Simulation summary

PBEsol gives cubic lanthanum aluminium oxide a lattice parameter along the a axis of 3.767 angstrom, a calculated density of 6.643 g/cm³, a mean nearest-neighbour (NN) spacing of 2.040 angstrom, a shortest Al–neighbor distance in the first coordination shell of 1.884 angstrom and a longest Al–X distance (X = first-shell neighbor) of 1.884 angstrom. In the lab, LaAlO3 (Pm-3m) shows a = 3.778 Å (perovskite). In the lab, LaAlO3 (perovskite, R-3c) shows a density of 6.532 g/cm³ (from unit-cell volume). SevenNet-0 (machine-learned potential) gives Ge2SiN4 (P21/m, no. 11) (-3% (001) biaxial strain) a strain energy per atom of 23.62 meV/atom and a mean biaxial stress (tension positive) of -11.00 GPa. PBE predicts that Ru3Ta3Nb2 (R-3m, no. 166) (under 12 GPa) has a volumetric strain of -5.109 %. LDA gives Sc2YLaO6 (R32, no. 155) a me* of 0.84 m_e.